First-principles data

compound  space group  case  theory  remark  result
δ-WN  -  dilute In solute  r²SCAN  it replaces W; with a chemical potential of 0.0 eV for the replaced atom  solution energy referenced to the solute's elemental chemical potential 1.34 eV
La3Pd5Si  Imma  (101) surface, ending in La over La2Pd2  r²SCAN  -  WF 2.5 eV
tetragonal scheelite BiVO4  -  Sn incorporated on the Bi sublattice  r2SCAN with HSE06 band edges  -  FWHM at 300 K of the luminescence from hole capture by a centre of charge -1 0.54 eV
2H-MoS2  P63/mmc  F on S's site next to Se on S's site  r²SCAN  F_S–Se_S(-1) has its parts in two layers  pairing energy (isolated defects minus complex) for (F_S-Se_S)′ formed from F_S′ + Se_S× 0.04 eV
UV2Al20  Fd-3m, cubic  (110) facet, outermost layer a half layer of VAl, subsurface 2 Al  r²SCAN  -  WF 4.2 eV
tetragonal SrTiO3  -  interstitial Ge (Ge_i) diffusion, charge state +4  r²SCAN  -  3D migration barrier 0.86 eV
BaBi2O4  R-3m, rhombohedral  -  r2SCAN+rVV10  -  monolayer electron affinity 1.53 eV; layer thickness d (between outermost atomic centres) 6.61 Å; lattice strain on going from bulk to free-standing monolayer -0.3 %; layer-to-layer distance in the crystal 10.10 Å; nearest atom-pair distance across the interlayer gap 3.48 Å
MgB2C2  Cmce, orthorhombic  (112) facet, outermost layer a half layer of B4C2, subsurface C, from the bulk band edges  r²SCAN  -  conduction band minimum below the vacuum level 3.0 eV
Ag2BeSiS4  I-4, tetragonal  H at an interstitial site  HSE06  -  (+/-) transition level above the valence band 1.87 eV; (+/-) transition level below the conduction band 1.51 eV
TlAlI4  P21/c  (100) surface, ending in 2 I over Tl  r2SCAN+rVV10  -  surface energy σ 0.1 J m-2
Y2Ni2In  P4/mbm, tetragonal  (100) facet, outermost layer Y, subsurface Ni  r²SCAN  -  mean of the two principal surface stresses (tension positive) 0.9 N/m
Bi2Ir2O7  Fd-3m  dilute Hf solute  r²SCAN  it replaces Ir; with a chemical potential of -0.69 eV for the replaced atom  solution energy referenced to the solute's elemental chemical potential -8.30 eV